Simulation summary

NaSiB3 (R-3m)
functional: DFT (r2SCAN)
heat of formation: -0.2 eV per atom

Be4Ni3Al5O16 (P1)
functional: r2SCAN+U
heat of formation: -2.6 eV per atom

Ba3Y2P4 (I4/mmm)
functional: DFT (r2SCAN)
heat of formation: -1.3 eV per atom

BaWCu2 (Pmma)
functional: DFT (r2SCAN)
heat of formation: 0.1 eV per atom

BaTiAs2 (C2/c)
functional: DFT (r2SCAN)
heat of formation: -1.1 eV per atom

Ac2O2Se (P-3m1)
functional: r2SCAN+rVV10
heat of formation: -3.4 eV per atom

Cu2TaO4 (P-1)
functional: DFT (r2SCAN)
heat of formation: -1.8 eV per atom

Cu10Fe2Sc11ZrO25N (Pm)
functional: r2SCAN+U
heat of formation: -2.6 eV per atom

RhSbTe (Pmn21), without spin polarization
functional: r2SCAN+rVV10
heat of formation: -0.6 eV per atom

SrCuZnF7 (P21/m)
functional: DFT (r2SCAN)
heat of formation: -2.7 eV per atom

WSe3 (P21/m)
functional: r2SCAN+rVV10
heat of formation: -0.2 eV per atom

MgPdBi2 (P-3m1)
functional: r2SCAN+rVV10
heat of formation: -0.3 eV per atom